Calculated properties

PBEsol ΔSCF on r²SCAN geometries run on IGZO (space group #10), vacancy–H complex (V(In)–H(i)), Ga and Zn ordered in rows, charge -2, on the In site with 6 O at 2.15 to 2.21 Å, atom: In with 6 O at 2.06 to 2.32 Å, 3.2 Å from the defect (remark: such values missed their lab check, which had only other elements) finished: In 3d core-level shift relative to the same site in the perfect crystal = -0.91 eV, In 3d XPS chemical shift vs. the mean of all indium sites in the defect-free crystal = -0.93 eV